First-principles data

1. Al4Sb3As in No. 215, antimony-site vacancy (V_{Sb}): DD-RSH-CAM (+3/+1) charge transition level above the VBM 0.04 eV, (+3/+1) charge transition level below the CBM 1.44 eV, (+1/−1) charge transition level above the VBM 0.64 eV, (+1/−1) charge transition level below the CBM 0.84 eV
2. BiSb3Te6 in No. 160, electrons in the conduction band: HSE06 + spin-orbit coupling Seebeck coefficient α for a doping density of 1e+18/cm³ at 900 K 48 uV/K, Seebeck coefficient α for a doping density of 1e+19/cm³ at 900 K 7 uV/K
3. BeGeAsP in No. 24: r2SCAN Fröhlich α (electrons) 0.107, e⁻ polaron binding energy 4.6 meV, polaron mass for electrons 0.40 m_e, hole-polaron mass m_pol 0.37 m_e
4. Mg4RuIrGe2 in P-6m2: r2SCAN visible transmittance T_vis at a film thickness of 10 nm 32 %
5. C13H14FNO2S2Si in No. 2: r2SCAN+rVV10 mean Bader effective charge QB of H 0.04 e, mean Bader effective charge QB of C -0.15 e
6. HgCd4Te5 in No. 160: r2SCAN+rVV10 one-dimensional rms displacement of Hg atoms at 0 K 0.050 Å, one-dimensional rms displacement of Cd atoms at 0 K 0.050 Å, one-dimensional rms displacement of Te atoms at 0 K 0.044 Å
7. TlAgRhF6 in No. 149: r2SCAN me* 6.50 m_e
8. P3221 SiO2(10-10) on F-43m ZnS(110): r2SCAN+rVV10 with HSE06 band edges valence band offset ΔEv (positive if lower in ZnS) -2.47 eV, conduction band offset ΔEc (positive if lower in ZnS) 1.99 eV; vs measured: the interface of SiO2 with ZnS: valence band offset = 2.8 eV (ZnS's edge is the higher, (111) face)